DFT results

gas-phase reaction between MoI4 and SiH2 yielding the insertion product Mo(SiH2I)I3
functional: ωB97X-D3(BJ)
remark: the bond is only partly broken in the product
product Mo-I distance for the bond that was broken: 2.88 Å
Mayer bond order of the broken Mo-I bond in the product: 0.53
new Mo–Si bond length in the product: 2.42 Å
Mayer bond order of the new Mo-Si bond in the product: 1.01
new Si–I bond length in the product: 2.47 Å
Mayer bond order of the new Si-I bond in the product: 0.94